Calculated properties

| compound | space group | case | theory | remark | result |
|---|---|---|---|---|---|
| Mn2GeSe4 | I-42m | (101) surface, 10.1 Å film | LDA | not the ground state | largest spin moment on one atom 4.175 μB |
| Cu2HgSnTe4 | I-42m | Ag substituting for Cu, 1 in 8 | PBEsol | - | substitution energy 0.1 eV |